Calculated properties

sapphire (alumina), Ru-for-Al substitution, defects of charge -1, no scattering by free electrons or holes, mean over crystal directions | PBEsol (partly with r²SCAN force constants) + T-matrix and Boltzmann transport (remark: the same calculation in r2SCAN missed its lab check on dopants that give free carriers; the defect's scattering is probably a little low) | lattice thermal conductivity (LTC) with 1 × 10^17 defects/cm^3 at T = 300 K 36.4 W m-1 K-1 | phonon thermal conductivity at 300 K and a defect density of 1 × 10¹⁸ cm⁻³ 36.3 W m-1 K-1 | phonon thermal conductivity at 300 K and a defect density of 1 × 10¹⁹ cm⁻³ 34.9 W m-1 K-1 | lattice thermal conductivity κ$_{L}$ (300 K, 1e20 defects/cm³) 27.4 W m-1 K-1 | lattice thermal conductivity (LTC) with 1 × 10^21 defects/cm^3 at T = 300 K 13.8 W m-1 K-1
the gas-phase dissociative ionization e⁻ + Co(NO) → Co⁺ + NO + 2 e⁻ | B2GP-PLYP-D3(BJ)//ωB97X-D3(BJ) (remark: not checked against measurements; a ground state's spin is unsure; lacks the spin-orbit correction) | thermodynamic energy threshold E$_{thr}$ at 0 K 7.97 eV
bare W(110), reaction Mo(NtBu)2(NMe2)2 → Mo(NtBu)2(NMe2)* + NMe2* (Mo(NtBu)2(NMe2)2 = bis(tert-butylimido)bis(dimethylamido)molybdenum) at a full inhibitor layer of trimethoxy(propyl)silane (bound by Si(nPr)(OMe)3 → SiC5H13O2* + CH2O* + ½ H2; 2.0 per nm²), less one molecule per cell,, 1.48 nm² cell, gas at 10 Pa | transition-state theory on optB88-vdW//r²SCAN+rVV10 (remark: not checked against measurements; a higher saddle may lie on the way; an unconfirmed saddle; the product can fall back, so it assumes a further step that takes 1 s; the reference layer relaxed to a lower form; with estimated vibrations) | log10 of net reaction events per site per second at 150 °C, disregarding competing reactions -1.3 | log10 of net reaction events per site per second at 250 °C, disregarding competing reactions -3.8 | log10 of net reaction events per site per second at 350 °C, disregarding competing reactions -6.4
the reaction Al(C2H5)Br2* → Al(C2H5)Br* + Br* on Al-terminated Al3Ta(110) | rev-vdW-DF2 (remark: this method missed its lab check; no saddle was found on the path; the top lies below the separated reactants or products) | peak energy of the proposed reaction pathway with respect to the adsorbed reactant 0.27 eV | E$_{max}$(proposed path) − E(gas-phase reactant) -1.88 eV
CrB-type calcium monosilicide in Cmcm, no. 63, r2SCAN cell and atomic positions, with b > a > c | LAK + Boltzmann transport with a constant relaxation time (remark: the same calculation in r2SCAN missed its lab check on Hall coefficients for a constant mean free path; the mean Hall coefficient's sign depends on the scattering that is assumed; so anisotropic that a polycrystal's value can lie far from the mean) | ordinary low-field Hall coefficient R$_{H}$ for B ∥ a at 295 K (negative for electrons) -6.99 ×10⁻¹⁰ m³/C | weak-field ordinary Hall coefficient at 295 K with the magnetic field along the b axis 22.3 ×10⁻¹⁰ m³/C | R$_{H}$ (ordinary, B → 0, B ∥ c, T = 295 K, negative if electron-like) 9.40 ×10⁻¹⁰ m³/C | ordinary Hall effect (OHE) coefficient averaged over orientations at 295 K (weak field, negative for electrons) 8.22 ×10⁻¹⁰ m³/C
H-terminated Si(100)-(2×1), one H per dimer atom, etch step (*Si)2SiF2 + H2O(g) → (*Si)SiF2(OH) + *SiH (H2O breaking the Si-Si back bond; once the site has reacted with 1 HF), 1.18 nm² surface cell | HSE06-D3(BJ)//r²SCAN+rVV10 (remark: not checked against measurements) | E$_{ads}$ before reaction (negative = bound) -0.20 eV | energy change from the separated reactants to the product -0.71 eV
gas-phase dissociation GaCl(NEt2)⁻ → Ga(NEt2) + Cl⁻ | ωB97M-V//ωB97X-D3(BJ) (remark: not checked against measurements) | 0 K dissociation energy 1.25 eV
palladium monosilicide in Pnma, no. 62, Si–vacancy pair on the Pd sublattice | r²SCAN (remark: not checked against measurements; a lower path may exist) | saddle-point volume minus initial-state volume for a jump along b 6.9 Å^3 | ν$_{0}$ (Vineyard), b-axis hop 1.1 THz | magnitude of the imaginary frequency at the saddle point along b 2.1 THz